Compound	Symmetry	System	Theory	Remark	Result
TiReS2Se2	Pm, #6	-	PBE+D3(BJ)	-	density of states within about 0.4 eV of the Fermi level 0.471 states/eV per atom
Mg-Zn-Pb compound Mg10ZnPb	P-62m, #189	+1.5% biaxial strain in the (0001) plane, other dimensions held	GGA-PBEsol	-	density of states within about 0.4 eV of the Fermi level 0.390 states/eV per atom; energy relative to the unstrained cell 2.532 meV/atom; mean in-plane stress, positive in tension 1.250 GPa
HfNb2VO8	Cmmm	+1.6% uniaxial strain along [001]	optB86b-vdW	doubtful: the average over energy may be far from the value at the Fermi level itself, and can even change the other way	density of states within about 0.4 eV of the Fermi level 0.412 states/eV per atom
Zr-Ti-Re compound ZrTi3Re8	P3m1, #156	+4.5% shear strain between [11-20] and [1-100]	GGA-PBEsol	-	density of states within about 0.4 eV of the Fermi level 1.029 states/eV per atom; energy relative to the unstrained cell 6.533 meV/atom; shear stress 2.861 GPa
CaNi2Se4	Fd-3m	-	r²SCAN	-	density of states within about 0.4 eV of the Fermi level 0.486 states/eV per atom; spin polarisation near the Fermi level 91.60 %; largest spin moment on one atom 0.884 μB
InAu3O2	Pmma	+2.25% uniaxial strain along [001], other dimensions held	GGA-PBEsol	-	density of states within about 0.4 eV of the Fermi level 0.201 states/eV per atom; energy relative to the unstrained cell 1.458 meV/atom; uniaxial stress, positive in tension 1.380 GPa
NbWB4	P-6m2	-	SCAN	-	density of states within about 0.4 eV of the Fermi level 0.229 states/eV per atom
PbSi3C2Ge2	Pm, #6	+1% uniaxial strain along [001]	GGA-PBE	-	density of states within about 0.4 eV of the Fermi level 0.202 states/eV per atom
GeSi2C2Sn	P3m1, #156	+1.5% biaxial strain in the (0001) plane	PBE+rVV10L	-	density of states within about 0.4 eV of the Fermi level 0.101 states/eV per atom
Zr-Cu-Zn compound Zr3Cu2Zn	Fd-3m, #227	at 9 GPa	GGA-PBE	-	density of states within about 0.4 eV of the Fermi level 0.934 states/eV per atom
aluminum tantalum carbide AlTa2C3	Cmcm, #63	on the lattice of HfTa2C3	GGA-PBEsol	-	density of states within about 0.4 eV of the Fermi level 0.210 states/eV per atom
Mn2CoNi	Pmmm	-	GGA-PBEsol	-	density of states within about 0.4 eV of the Fermi level 1.271 states/eV per atom; largest spin moment on one atom 2.141 μB
Au4V2O7	P-3m1	-	RPBE	doubtful	density of states within about 0.4 eV of the Fermi level 0.322 states/eV per atom
ZrTi3Ge4Si4	C2	-0.5% uniaxial strain along [001]	GGA-PBEsol	-	density of states within about 0.4 eV of the Fermi level 0.355 states/eV per atom; energy relative to the unstrained cell 0.402 meV/atom; uniaxial stress, positive in tension -1.663 GPa
zirconium molybdenum oxide ZrMoO4	P2_1, #4	+4.5% uniaxial strain along [001]	GGA-PBEsol	-	density of states within about 0.4 eV of the Fermi level 0.340 states/eV per atom; energy relative to the unstrained cell 14.52 meV/atom; uniaxial stress, positive in tension 9.885 GPa
Li	Fm-3m	-	PBE+D3(BJ)	-	density of states within about 0.4 eV of the Fermi level 0.477 states/eV per atom